Computed values

formula; system; theory; remark; result
clean Cu(111); "reaction [C12H28NSi]* + HfCp(NMe2)3 → NMe2* + [C12H28NSi]Hf(C5H5)(NMe2)2* (HfCp(NMe2)3 = (cyclopentadienyl)tris(dimethylamido)hafnium) at a full inhibitor layer of (dimethylamino)dimethyl(octyl)silane (bound by SiMe2(nOct)(NMe2) → SiC12H28N* + ½ H2; 1.3 per nm²), 1.48 nm² surface unit cell, gas-phase pressure of 10 Pa"; transition-state theory on rev-vdW-DF2//r2SCAN+rVV10; "not checked against measurements; with estimated vibrations"; log10 of the rate constant from the adsorbed state in s⁻¹ at 250 °C -11.6
clean Ru(0001); "reaction [C2H3O2]* + HfCp2Me2 → Me* + [C2H3O2]Hf(C5H5)2Me* (HfCp2Me2 = bis(cyclopentadienyl)dimethylhafnium) at a full inhibitor layer of acetic acid (bound by AcOH → C2H3O2* + ½ H2; 7.6 per nm²), 1.57 nm² surface unit cell, gas-phase pressure of 10 Pa"; transition-state theory on rev-vdW-DF2//r2SCAN+rVV10; "not checked against measurements; from a constrained structure, not a true saddle; with estimated vibrations"; "Arrhenius activation energy of the reaction from the adsorbed state at 250 °C 4.70 eV; log10 of the rate constant from the adsorbed state in s⁻¹ at 250 °C -34.7; log10 of the fraction of impinging molecules that react at 250 °C -49.7"
OH/H2O-terminated GaN(0001), with OH on 3/4 and H2O on 1/4 of the topmost Ga atoms; MoO2Cl2 adsorbed, 1.05 nm² of surface per supercell; HSE06-D3(BJ)//r2SCAN+rVV10; "not checked against measurements; includes a rearrangement of the surface; the polar slab has an unscreened field; the slab has a lower form"; adsorption energy for molecular (undissociated) adsorption, negative if favorable -1.64 eV
non-crystalline HfO2 with 6.7 surface OH groups per square nanometer; 1-octanethiol adsorbed, 2.39 nm² of surface per supercell; transition-state theory on rev-vdW-DF2//r2SCAN+rVV10; "not checked against measurements; one patch of a glass that a learned potential made"; "Arrhenius desorption activation energy of the intact molecule at 250 °C 1.17 eV; log10[k_des,mol (s⁻¹)] at 150 °C 5.6; log10[k_des,mol (s⁻¹)] at 250 °C 8.3; log10[k_des,mol (s⁻¹)] at 350 °C 10.1; log10[k_des,mol (s⁻¹)] at 450 °C 11.4"
amorphous WO3 with an OH density of 4.1 nm⁻², as a model of native W oxide; "reaction O-[C5H13O2Si]* + MoCl5 → O-MoCl4* + [C5H13O2Si]Cl at a full inhibitor layer of trimethoxy(propyl)silane (bound by Si(nPr)(OMe)3 + H* → SiC5H13O2* + CH4O; 2.0 per nm²), less one molecule per cell,, 1.46 nm² surface unit cell, gas-phase pressure of 10 Pa"; transition-state theory on rev-vdW-DF2//r2SCAN+rVV10; "not checked against measurements; an unconfirmed saddle; one patch of a glass that a learned potential made; the separated products may be too high; with estimated vibrations"; "log10 of the net rate per site in s⁻¹ at 250 °C, for this reaction in the absence of competing ones -7.2; log10 of the net rate per site in s⁻¹ at 400 °C, for this reaction in the absence of competing ones -5.7; log10 of the net rate per site in s⁻¹ at 550 °C, for this reaction in the absence of competing ones -4.7"
TiN(111) slab with F adatoms filling all the positions that would continue the N sublattice; reaction F* + MoOCl4 → Cl* + MoOFCl3, 0.93 nm² surface unit cell, gas-phase pressure of 10 Pa; transition-state theory on rev-vdW-DF2//r2SCAN+rVV10; "this method missed its lab check on sticking probabilities; a lower path may exist; a structure isn't fully relaxed; includes a rearrangement of the surface; its electronic state is in doubt; other bonds change too; the path was followed in a higher electronic state; the saddle may be that of another motion; with estimated vibrations"; log10 of the rate constant from the adsorbed state in s⁻¹ at 250 °C 8.5
(2×1)-O/Mo(110) with 1/2 ML of O at 3-fold sites; reaction Ru(tmm)(CO)3 → Ru(CO)3* + tmm* (Ru(tmm)(CO)3 = tricarbonyl(trimethylenemethane)ruthenium), 1.12 nm² of surface per supercell; RPBE//r2SCAN+rVV10; not checked against measurements; ΔE, separated reactants → adsorbed products, annealed surface 1.48 eV
methylated amorphous SiO2 (a model of SiOCH), with 2.8 Si-CH3 and 1.4 OH per nm²; "reaction O-[C3H9Si]* + Cu(hfac)2 → O-Cu(hfac)* + [C3H9Si]hfac (Cu(hfac)2 = bis(hexafluoroacetylacetonato)copper) at a full inhibitor layer of (dimethylamino)trimethylsilane (bound by SiMe3(NMe2) + H* → SiC3H9* + C2H7N; 0.7 per nm²), 1.45 nm² cell"; ωB97M-V//r2SCAN+rVV10; "not checked against measurements; one patch of a glass that a learned potential made; the slab may have a lower form"; "ΔE_rxn (separated reactants → adsorbed products) 0.09 eV; reaction energy to the fully separated products, referenced to the separated reactants 1.19 eV"
clean c-TaN(100), distorted; "reaction Hf(NMe2)4 → Hf(NMe2)3* + NMe2* (Hf(NMe2)4 = tetrakis(dimethylamido)hafnium) at a full inhibitor layer of (dimethylamino)trimethylsilane (bound by SiMe3(NMe2) → SiC5H14N* + ½ H2; 1.9 per nm²), 1.54 nm² surface unit cell, gas-phase pressure of 10 Pa"; transition-state theory on optB88-vdW//r2SCAN+rVV10; "not checked against measurements; from a constrained structure, not a true saddle; its electronic state is in doubt; the ideal slab's distortion is peculiar to this cell; the top is only an upper limit; the top may be a constrained point on the way into the layer; the top of the way in, as none of the reaction's own was located; with estimated vibrations"; log10 of the rate constant from the adsorbed state in s⁻¹ at 250 °C -0.8
non-crystalline Al2O3 with 7.2 surface OH groups per square nanometer; "reaction C8H11O2Si* + H* → C6H6 + C2H6O2Si* at a full inhibitor layer of trimethoxy(phenyl)silane (bound by SiPh(OMe)3 + H* → SiC8H11O2* + CH4O; 1.8 per nm²), 1.11 nm² of surface per supercell"; HSE06-D3(BJ)//r2SCAN+rVV10; "r2SCAN+rVV10 missed its lab check on layers' densities and losses; one patch of a glass that a learned potential made; the slab has a lower form"; "activation energy 1.64 eV; reaction energy to the separated products 1.46 eV"
amorphous-like RuO2 layer on Ru(0001) with 3.8 surface OH per nm² (modelling Ru's native oxide); "reaction HfCl4 → HfCl3* + Cl* at a full inhibitor layer of 3-hexyne (bound by hexyne → C6H10*; 0.6 per nm²), 1.57 nm² surface unit cell, gas-phase pressure of 10 Pa"; transition-state theory on r2SCAN+rVV10; "not checked against measurements; one patch of a glass that a learned potential made; the product can fall back, so it assumes a further step that takes 1 s; with estimated vibrations"; "log10 of the net rate per site in s⁻¹ at 150 °C, for this reaction in the absence of competing ones -6.5; log10 of the net rate per site in s⁻¹ at 250 °C, for this reaction in the absence of competing ones -5.3; log10 of the net rate per site in s⁻¹ at 350 °C, for this reaction in the absence of competing ones -4.4"
clean W(110); "reaction [C2H3O2]* + Hf(MeCp)2Me2 → Me* + [C2H3O2]Hf(MeCp)2Me* (Hf(MeCp)2Me2 = dimethylbis(methylcyclopentadienyl)hafnium) at a full inhibitor layer of acetic acid (bound by AcOH → C2H3O2* + ½ H2; 7.4 per nm²), less one molecule per cell,, 1.48 nm² of surface per supercell"; rev-vdW-DF2//r2SCAN+rVV10; "not checked against measurements; from a constrained structure, not a true saddle"; transition-state energy referenced to the reactants at infinite separation 4.21 eV
dimerized Si(100)-(2×1) slab bearing one NH2 per dimer along one side of the row and one H per dimer along the other; reaction MoOCl4 → MoCl4* + O*, 1.18 nm² of surface per supercell; optB88-vdW//r2SCAN+rVV10; "r2SCAN+rVV10 missed its lab check on barriers; an electron probably moves on adsorption"; activation energy from the adsorbed state 0.94 eV
wurtzite-structure (B4) CoO(0001) with 5.7 bridging OH per nm², standing in for the native oxide of cobalt; "reaction O-H* + Hf(NMe2)4 → O-Hf(NMe2)3* + HNMe2 (Hf(NMe2)4 = tetrakis(dimethylamido)hafnium) at a full inhibitor layer of butylphosphonic acid (bound by BuPO3H2 → PC4H10O3* + H*; 2.8 per nm²), 1.40 nm² of surface per supercell"; optB88-vdW//r2SCAN+rVV10; "not checked against measurements; a surface atom is drawn up, over an unknown barrier; an unconfirmed saddle; other bonds change too; the true top may be higher; this method nearly closes the oxide's gap"; "transition-state energy referenced to the reactants at infinite separation -1.47 eV; activation energy from the adsorbed state -0.13 eV"
a-Si3N4 with 4.3 NH2/nm² and 4.3 NH/nm²; "reaction N-H* + Hf(NMe2)4 → N-Hf(NMe2)3* + HNMe2 (Hf(NMe2)4 = tetrakis(dimethylamido)hafnium) at a full inhibitor layer of 1,2-ethanedithiol (bound by ethanedithiol + NH2* → C2H5S2* + NH3; 3.4 per nm²), less one molecule per cell,, 1.16 nm² surface unit cell, gas-phase pressure of 10 Pa"; transition-state theory on r2SCAN+rVV10; "not checked against measurements; its edge-sharing tetrahedra may be unusually reactive; one patch of a glass that a learned potential made; the reference layer relaxed to a lower form; the slab has a lower form; with estimated vibrations"; "log10 A (s⁻¹), reaction from the adsorbed state, 250 °C 9.9; log10 of the rate constant from the adsorbed state in s⁻¹ at 250 °C -9.5"
hydroxylated rutile SnO2(110) with terminal and bridging OH at 4.7 and 4.7 per nm² respectively; (cyclopentadienyl)tris(dimethylamido)hafnium adsorbed, 1.29 nm² surface unit cell, gas-phase pressure of 10 Pa; transition-state theory on rev-vdW-DF2//r2SCAN+rVV10; "not checked against measurements; an electron probably moves on adsorption; sensitive to the slab's thickness"; log10 of the fractional coverage of physisorbed or chemisorbed intact molecules in equilibrium with the gas at 250 °C, not counting reactions -7.9
hydroxylated wurtzite ZnO(0001) (5.6 bridging OH/nm²); "reaction [C6H5N]H* + Hf(NMe2)4 → [C6H5N]Hf(NMe2)3* + HNMe2 (Hf(NMe2)4 = tetrakis(dimethylamido)hafnium) at a full inhibitor layer of aniline (bound by aniline + OH* → C6H6N* + H2O; 4.9 per nm²), 1.44 nm² surface unit cell, gas-phase pressure of 10 Pa"; transition-state theory on rev-vdW-DF2//r2SCAN+rVV10; "not checked against measurements; from a constrained structure, not a true saddle; the final products' energy is unknown; the polar slab has an unscreened field; with estimated vibrations"; "log10 of the net rate per site in s⁻¹ at 150 °C, for this reaction in the absence of competing ones -92.9; log10 of the net rate per site in s⁻¹ at 250 °C, for this reaction in the absence of competing ones -76.6; log10 of the net rate per site in s⁻¹ at 350 °C, for this reaction in the absence of competing ones -65.5"
clean Pt(111); "reaction Ru(tmm)(CO)3 → C7H5O3Ru* + H* (by C-H scission; Ru(tmm)(CO)3 = tricarbonyl(trimethylenemethane)ruthenium) at a full inhibitor layer of acetic acid (bound by AcOH → C2H3O2* + ½ H2; 7.2 per nm²), 1.67 nm² surface unit cell, gas-phase pressure of 10 Pa"; transition-state theory on r2SCAN+rVV10; "not checked against measurements; a structure isn't fully relaxed; an inhibitor lifts off the surface, over an unknown barrier; from a constrained structure, not a true saddle; includes a rearrangement of the surface; other bonds change too; the inhibitors move aside, over an unknown barrier; with estimated vibrations"; log10 of the rate constant from the adsorbed state in s⁻¹ at 250 °C -24.1
bare W-terminated WC(0001); "reaction Ru(tmm)(CO)3 → C7H5O3Ru* + H* (by C-H scission; Ru(tmm)(CO)3 = tricarbonyl(trimethylenemethane)ruthenium), 0.88 nm² surface unit cell, gas-phase pressure of 10 Pa"; transition-state theory on r2SCAN+rVV10; "this method missed its lab check on sticking probabilities; the adsorbed molecule has a nearly broken bond; with estimated vibrations"; "Arrhenius activation energy of the reaction from the adsorbed state at 250 °C 0.54 eV; log10 A (s⁻¹), reaction from the adsorbed state, 250 °C 13.7; log10 of the rate constant from the adsorbed state in s⁻¹ at 250 °C 8.5"
amorphous MoO3 with 4.1 OH per nm² (a model of molybdenum's native oxide), carrying the product of Ru(cymene)(chd) → Ru(cymene)* + chd; H2 adsorbed, 1.46 nm² surface unit cell, gas-phase pressure of 10 Pa; transition-state theory on rev-vdW-DF2//r2SCAN+rVV10; "not checked against measurements; includes a rearrangement of the surface; one patch of a glass that a learned potential made; the precursor's own reaction is doubtful"; log10 of the fractional coverage of physisorbed or chemisorbed intact molecules in equilibrium with the gas at 250 °C, not counting reactions -8.5
Cu2O(100) with 5.6 bridging OH per nm² (a model of copper's native oxide); reaction O-H* + MoO2(acac)2 → O-MoO(OH)(acac)2* (MoO2(acac)2 = bis(acetylacetonato)dioxomolybdenum), 1.43 nm² cell; optB88-vdW//r2SCAN+rVV10; "r2SCAN+rVV10 missed its lab check on barriers; a higher saddle may lie on the way; an unconfirmed saddle; crowded by its periodic images"; activation energy from the adsorbed state 1.26 eV